{"formula": "SiO2(101) (α-cristobalite, single SiOH: 4.9 nm⁻²)", "case": "N atom (in C7H13HfN2; bonded to 2 C and Hf; accepting an H bond from O) of the adsorbed product of the step O-Hf(C5H5)(NMe2)2* + NH3 → O-Hf(C5H5)(NH2)(NMe2)* + HNMe2 (earlier: HfCp(NMe2)3 binds at O-H and loses NMe2 as HNMe2), adsorbed at an areal density of 0.61/nm²", "xc": "PBEsol ΔSCF on r2SCAN+rVV10 geometries", "remark": "not checked against measurements; the product may have lower forms", "ΔBE(N 1s) vs. N bonded to 2 C and 1 Hf in HfCp(NMe2)3(g) [eV]": 0.55}